Simulation summary

When antiperovskite Ti₃InN (+2% (001) biaxial strain, out-of-plane dimension fixed) is calculated with DFT-LDA, the energy relative to the unstrained cell is 12.03 meV/atom and the mean in-plane stress, positive in tension is 6.695 GPa. When ordered Hg₀.₅Zn₀.₅S (Pmn2₁) is calculated with Stillinger-Weber (force field), the volume is 22 Å³/atom. We ran MACE-MPA-0 (machine-learned potential) on ZrMn₂B₄ (Imm2) (remark: doubtful: it relaxed to a cell whose proportions differ from the given one's by over 8%) and found that its volume is 9 Å³/atom. We ran GFN1-xTB (tight binding) on InB₄P₃As₂ (Imm2) (remark: without LO-TO splitting) and found that its top optical phonon is 681 cm-1. We ran HSE on Hf₃TiN (Pm3̄m) (remark: doubtful: it includes the strain energy of another functional's geometry) and found that its energy of formation is -0.7 eV/atom. When ordered Ga₀.₂₅Al₀.₅In₀.₂₅As₀.₅P₀.₂₅Sb₀.₂₅ (Pm) is calculated with PET-OMat-S (machine-learned potential), the shear modulus (Hill average) is 33.05 GPa, the Young's modulus (Hill average) is 82.95 GPa, the highest zone-centre vibration of the computed cell is 391.5 cm⁻¹, the energy of mixing from GaAl3As2PSb and GaIn3As2PSb in the Pm structure is 1.501 meV/atom, the Poisson's ratio (Hill average) is 0.255 and the Vickers hardness (empirical estimate) is 4.990 GPa. When chalcopyrite silver gallium disulfide (I4̄2d) (biaxially strained by +3% in the (110) plane) is calculated with HSE (remark: doubtful: two programs disagree under PBEsol), the computed band gap is 2.1 eV. Experimentally, unstrained AgGaS2 (chalcopyrite, I-42d) has a band gap of 2.55 eV. We ran GAM on RhGaS (Pmn2₁) (remark: doubtful) and found that its hole mass (harmonic mean over directions) is 0.582 m_e. We ran r²SCAN on 1T-silicon ditelluride (keeping the AsTe₂ lattice) and found that its density of states within about 0.2 eV of the Fermi level is 0.574 states/eV per atom, its Drude plasma energy (mean over directions) is 5.869 eV, its Drude plasma energy (in the basal plane) is 5.474 eV, its Drude plasma energy (along c) is 6.588 eV, its resistivity times mean free path, ρλ (mean over directions) is 11.65 10⁻¹⁶ Ω m² and its resistivity times mean free path, ρλ (in the basal plane) is 13.21 10⁻¹⁶ Ω m². When ordered MgSe₀.₅Te₀.₅ (R3m) (biaxially strained by -1.2% in the (0001) plane) is calculated with vdW-DF-cx, the volume is 30 Å³/atom. We ran PET-MAD-S 1.6 (machine-learned potential) on Cu₂ZnGeTe₄ (I4̄2m) (uniaxial [100] strain of +1.5%, laterally clamped) (remark: without LO-TO splitting) and found that its top optical phonon is 215 cm-1. When NiCuAg3 (Cm) is calculated with EAM (force field), the shear modulus (Hill average) is 32.80 GPa, the Young's modulus (Hill average) is 89.98 GPa, the highest zone-centre vibration of the computed cell is 188.2 cm⁻¹, the energy of mixing from NiCu4 and NiAg4 in the I4/m structure is 31.76 meV/atom, the Poisson's ratio (Hill average) is 0.372 and the longitudinal speed of sound in a polycrystal is 4.068 km/s.